Simulation summary

With HSEsol+SOC, we obtain for Ti₄MoC₄ (001) (space group No. 87) (d_slab = 8.6 Å) a computed energy gap of 0.00 eV. With PBEsol+DMFT, we obtain for a B dopant on a C site (BC) in KNiAu₃C₆N₆ (space group No. 149) (1/12 substitution) a largest persistent d-electron local moment in the paramagnet of 1.780 Bohr magnetons and a largest equal-time local magnetic moment of any d shell of 1.854 Bohr magnetons. With r2SCAN, we obtain for InGa₂P₃ (space group No. 12) a mean bond length at the Ga site for 4-fold coordination of 2.433 Å. Calculations on a neutral Ga vacancy defect (VGa) (site 2 of 2) in ZnGa₃Al₁₂ (space group No. 123) (32-atom host supercell, chemical potentials taken from the elemental phases) with SOGGA (remark: doubtful: it includes the strain energy of another functional's geometry) yield a formation enthalpy of 0.75 eV. With PBEsol, we obtain for Pd₄Ag₃Ga (100) (space group No. 139) (d_slab = 10.4 Å) an E_vac − EF of 4.84 eV. Calculations on ordered Hg₀.₇₅Zn₀.₂₅Te (100) (space group No. 121) (d_slab = 6.4 Å) with r2SCAN+D3(BJ)-ATM (remark: doubtful: it includes the strain energy of another functional's geometry) yield a surface energy σ of 0.48 J/m². Calculations on Y₃PdAl₃Si₂ (space group No. 189) with PET-OMat-S (machine-learned potential) yield a VRH shear modulus G of 62.18 GPa, a Young's modulus E in the Hill approximation of 152.6 GPa, an elastic constant C11 of 157.4 GPa, an elastic constant C12 of 56.36 GPa, an elastic constant C13 of 58.09 GPa and an elastic constant C33 of 178.8 GPa. Calculations on a P dopant on a C site (PC) in Ti₂C (dititanium carbide) (space group No. 141) (1/8 substitution) with PBEsol yield a density of electronic states g(E) within roughly 0.4 eV on either side of the Fermi level of 0.614 states/eV per atom. With rev-vdW-DF2, we obtain for a two-dimensional structure of NbTeI₃ (space group No. 13) (1 monolayer) an electron affinity of 4.72 eV. Calculations on Ba₂Sr₂Bi₂S (space group No. 139) with HSE06 yield an E_form of -1.44 eV atom⁻¹. Calculations on Ti₃MoAl₂ (10-10) (space group No. 164) (d_slab = 15.4 Å) with r2SCAN yield an average nearest-neighbour interatomic distance of 2.676 Å, a separation of the film's two opposite outermost atomic planes of 14.11 Å and a smallest interatomic separation of 2.624 Å. With r2SCAN, we obtain for a Pb dopant on a Mg site (PbMg) (site 2 of 3) in SrMg₉Y₂ (space group No. 12) (1/27 substitution) a density of electronic states g(E) within roughly 0.4 eV on either side of the Fermi level of 0.706 states/eV per atom.